- Y₃Bi₂Te in Immm, no. 71: r²SCAN+rVV10 K_0 63 GPa
- Li₃LaSb₂ in P3̄m1, no. 164: HSE06 hybrid DFT calculated minimum direct band gap 1.11 eV, D_calc 4.87 g/cc, energy relative to competing phases -34 meV atom⁻¹
- ZnIn₂SnP₄ in I4̄2m, no. 121, temperature: 300, mass of: P, mass: 75.0: Boltzmann equation in r²SCAN+rVV10, with P's mass set to 75 share of κ_lat due to interband phonon tunnelling at 300 K (r2SCAN, Boltzmann equation, mass substitution on one element) 0.67 %, relative weight of four-phonon processes in the scattering of heat-conducting phonons at 300 K after changing the mass of one atomic species (r2SCAN Boltzmann transport) 10.6 %, Λ_50 at 300 K (phonon BTE, r2SCAN, mass of one element changed) 331.2 nm, κ_L along a at 300 K (BTE, r2SCAN, one element's mass modified) 22.07 W m-1 K-1, κ_L along b at 300 K (r2SCAN, phonon BTE, modified mass for one element) 22.07 W m-1 K-1, κ_ph ∥ c (300 K, phonon BTE, DFT-r2SCAN, modified mass for one element) 22.21 W m-1 K-1
- Sc4Se3S2 in C2/m: r²SCAN+rVV10 atomic volume 20.8 Å³/atom
- ilmenite CdSnO3 in R-3: rev-vdW-DF2 ΔH_f -1.56 eV/atom
- chalcopyrite-type LiPN₂: a thermal average over PBEsol's bands (fitted to HSE06's) conductivity effective mass of holes from the HSE06 band structure 1.257 m_e
- AlB2-type NbB₂ in P6/mmm, no. 191: r2SCAN meta-GGA hyperbolic bandwidth 0.00 eV, C*_ab 7, perceptual lightness L* 87, CIE a* -4, yellowness (b*) 6.1, minimum plasma energy over polarizations 8.53 eV
- Zr₃TaC₂N₂ in R3̄m, no. 166: isotropic Eliashberg theory in r²SCAN T_c obtained from the isotropic Eliashberg equations with the r²SCAN functional 8.1 K
- NaLuTi₂O₆ in Pmn2₁, no. 31: HSEsol calculated minimum direct band gap 4.18 eV, D_calc 6.17 g/cc, energy relative to competing phases 1 meV atom⁻¹
- KNa₂BN₂ in I4/mmm, no. 139: HSE06 hybrid DFT calculated minimum direct band gap 3.50 eV
- Sc₃SiSe₂ in C2/c, no. 15: r²SCAN+rVV10 G-modulus 59 GPa, E-modulus 144 GPa
- trirutile Cr₂TeO₆, temperature: 300, mass of: Te, mass: 52.0: Boltzmann equation in r²SCAN+U, with Te's mass set to 52 (remark: without scattering by spins) κ_lat,b(300 K) from r²SCAN+U BTE calculations with the mass of one atomic species changed 44.23 W m-1 K-1, r²SCAN+U Boltzmann transport lattice thermal conductivity κ_lat along c at 300 K with one element assigned a different mass 64.24 W m-1 K-1
- CuCdAlTe₃ in Cc, no. 9, temperature: 300: Boltzmann equation in r²SCAN average κ_L (r2SCAN, 300 K) 4.52 W m-1 K-1, lowest principal lattice thermal conductivity at 300 K from the phonon Boltzmann equation with r2SCAN force constants 4.17 W m-1 K-1, lattice thermal conductivity anisotropy ratio κ_max/κ_min at 300 K (BTE, r2SCAN) 1.24, average phonon broadening relative to mode frequency at 300 K from the BTE with the r2SCAN functional 1.45 %, off-diagonal fraction κ_OD/κ_L at 300 K (BTE, r2SCAN) 2.13 %
- Pd5Te6 in C2/m: r²SCAN, from the optical spectrum intraband plasma energy ħω_p 4.55 eV
- TlSn₂Te₃ in P3̄m1, no. 164: r²SCAN+rVV10 K_0 39 GPa
- K2NiF4-type Ba₂ZrO₄: HSE06 hybrid DFT (remark: with a line 95% as strong at 322 cm⁻¹) wavenumber of the most intense infrared band (HSE06) 225 1/cm
- Sc3MgAu4 in Im-3m: r²SCAN+rVV10 D_calc 10.51 g/cc, energy relative to competing phases 33 meV atom⁻¹, atomization energy per atom 4.46 eV/atom, electronic DOS g(E_F) 0.58 per eV per atom
- GdVO₄ in I4₁/amd, no. 141, gap: HSE06: Meep, on r²SCAN+U with the gap of HSE06 mask-induced best-focus difference between two pitches 15.6 nm, dense-line contrast of the mask 99.9 %
- Ca₃GaAs₃ in Pnma, no. 62: DD-r²SCANH with spin-orbit coupling E_g^dir − E_g (DD-r2SCANH) 0.00 eV
- Rh₂ZrSi in Cmcm, no. 63: r²SCAN, from the optical spectrum intraband plasma energy ħω_p 3.70 eV
- Y₃Mg₅ in Cmmm, no. 65, (110) surface plane: r2SCAN meta-GGA surface energy σ 1.02 J m⁻²
- Fe₄Co₈Ga₃Ge in Pm3̄m, no. 221, double counting: fixed, bands: r2scan, kelvin: 600: r²SCAN+DMFT at 600 K with a fixed double counting, paramagnetic, with an assumed rate for phonons dc resistivity ρ at T = 600 K (DMFT) 194 μΩ·cm, DMFT thermopower in the paramagnetic state at 600 K -25 μV K⁻¹
- NaCrO(AsO₄) in C2/c, no. 15: r²SCANh calculated bandgap 0.90 eV
- (C4H4N2)(C2I2) in P-1, (110) surface: r²SCAN+rVV10 surface energy σ 0.20 J m⁻²